Computed values

With r²SCAN+rVV10, we obtain for one Kr atom in low-k organosilicate glass (SiCOH) with a 1:1 CH3:Si ratio (Si₂₂C₂₂O₃₃H₆₆ supercell) (guest at the saddle point, in the migration bottleneck of one glass model, centred 1.63 Å from the nearest atom before gas insertion, tightest contact Kr to H 2.71 Å) (remark: the glass is a bond-switching model) a rigid-host harmonic ω_max of the guest of 90 1/cm and a 2nd highest harmonic normal-mode frequency of the gas species with the glass network fixed of 70 1/cm.

With DD-PBE0 on HSE06 geometries, we obtain for zirconium substituting for hafnium paired with copper in an interstitial position (Zr(Hf)–Cuᵢ) in monoclinic HfO₂ (charge 0, spin 1/2, about C1 symmetry, nucleus: Cu with 3 O at 1.95 to 2.19 Å, 1 Zr at 2.55 Å and 3 Hf at 2.63 to 2.74 Å, part of the defect, 2.55 Å from the atom with the most spin) (remark: not checked against measurements; this charge is never the stable one) a nuclear quadrupole coupling constant e²qQ/h of ⁶³Cu of -42.3 MHz.